FeCoNiAl intermetallic in F-43m was studied in r²SCAN, where its magnetisation equals 1.33 T and its spin polarisation at Fermi level equals -39 %.
the chromium manganese ruthenium antimonide CrMnRuSb in F-43m was studied in r²SCAN, where its magnetisation equals 0.31 T and its spin polarisation at Fermi level equals -72 %.